First-principles data

rhombohedral lanthanum iron oxide by DFT-r2SCAN => net moment 0.98 μB/atom; vs observed: LaFeO3 (orthorhombic perovskite, Pnma): saturation moment per atom 0.0088 μB (single crystal, in a saturating field, weak ferromagnetic moment of canted antiferromagnet, bulk)